Calculated properties

Carbon hopping between interstitial positions in TiB₂ (P6/mmm) (highest-energy transition state of 3D migration, C neighboring 2 B, host B off-site) was studied in DFT-r2SCAN, where its minimum C-B distance equals 1.38 Å, its C–vacancy distance (vacancy on the nearest ideal B site) equals 0.74 Å and its C hop length equals 1.10 Å.